- t-Hf₀.₅Zr₀.₅O₂ (110) slab in vacuum (P42/nmc, 6 cation layers), indexed on a 3.6 × 3.6 × 5.2 Å cell, Hf and Zr in alternate planes, at +1.5% biaxial strain, bare, held to its symmetry: r²SCAN+rVV10 (remark: not checked against measurements; keeps its phase only while its symmetry is held; the k-mesh can miss a band edge) electron affinity (from the bulk band edge, mean of both faces) 3.26 eV
- free-standing (0001) film of 6 cation layers cut from layered hexagonal (P63/mmc) GaN, Miller indices referred to a 3.3 × 3.3 × 4.7 Å cell, clean surface: r²SCAN+rVV10 (remark: not checked against measurements; the k-mesh can miss a band edge) electron affinity (from the bulk band edge, mean of both faces) 3.16 eV
- I41/amd TiO₂ (anatase) as a freestanding (112) slab 6 cation layers thick, clean film held at -2% biaxial lattice strain: r²SCAN+rVV10 (remark: not checked against measurements; the k-mesh can miss a band edge) electron affinity (from the bulk band edge, mean of both faces) 5.63 eV
- unsupported (001) nanosheet comprising 6 cationic layers of orthorhombic Pca21-ZrO₂, polar axis c, in-plane lattice relaxed, with areas as cut, with 1 × (OH⁻ added on the positive face and H⁺ added on the negative face) per 27 Å² cell: r²SCAN+rVV10 (remark: not checked against measurements; sensitive to the arrangement of H; the k-mesh can miss a band edge) electron affinity (from the bulk band edge, polarization's positive face) 2.33 eV, electron affinity (from the bulk band edge, polarization's negative face) 2.32 eV
- slab model of the monoclinic HfO₂ (-101) surface (P21/c, free-standing, 8 cation layers), adsorbate density 1 HF/35 Å² on each face: one-shot HSE06 on r²SCAN+rVV10 orbitals and geometries (remark: not checked against measurements; sensitive to the arrangement of H; the k-mesh can miss a band edge) electron affinity (from the bulk band edge, mean of both faces) 2.66 eV